DFT results

Hf₂CN in R3̄m, (101̄4) surface; r²SCAN; surface energy: 1.74 J/m²
dysprosium gallium sulfide Dy₃GaS₆ in Cmc2₁, (110) surface; r²SCAN; surface energy: 0.64 J/m²
InZr3N2 in P63/mmc, (20-23) surface; r²SCAN; surface energy: 1.69 J/m²
niobium cobalt boride NbCoB₂ in Pnma, (001) surface; r²SCAN; surface energy: 2.73 J/m²
magnesium aluminum telluride Mg₅Al₂Te₈ in I4̄m2, (111) surface; r²SCAN (remark: perhaps lowered by a distortion); surface energy: 0.41 J/m²
palladium tin fluoride PdSnF₆ in R3̄, (011̄2) surface; r²SCAN; surface energy: 0.43 J/m²
Zr6Ru7Al16 in Fm-3m, (110) surface; r²SCAN; surface energy: 1.95 J/m²
CuAlTeSe in Cc, (201̄) surface; r²SCAN; surface energy: 0.42 J/m²
ordered Hg₀.₅Cd₀.₂₅Zn₀.₂₅S in I4̄2m, (110) surface; r2SCAN+rVV10; surface energy: 0.50 J/m²
Ta-W compound Ta₂W₅ in R3̄m, (101̄7) surface; r²SCAN; surface energy: 3.35 J/m²
ordered Hg₀.₂Cd₀.₈Te in I4̄, (121) surface; r2SCAN+rVV10; surface energy: 0.44 J/m²
lutetium molybdenum oxide LuMoO₄ in C2/c, (110) surface; r²SCAN; surface energy: 1.21 J/m²